With PBE0-D3(BJ)//ωB97X-D3(BJ), we obtain for the gas-phase dissociative electron attachment e⁻ + Hf(NMe2)(OH) → Hf(OH)⁻ + NMe2 (remark: not checked against measurements) a reaction threshold energy from thermochemistry at 0 K of 3.72 eV.